Computed values

With DD-PBE0 on HSE06 geometries, we obtain for the point defect Mo_Ga in wurtzite GaN (charge +2, spin 1/2, about Cs symmetry, nucleus: Ga with 4 N at 1.92 to 2.03 Å, 3.27 Å from the atom with the most spin) (remark: the isotropic part lacks core polarization) a ⁶⁹Ga isotropic hyperfine coupling of 3.67 MHz and a dipolar hyperfine coupling T(⁶⁹Ga) (A∥ = A_iso + 2T) of -0.62 MHz.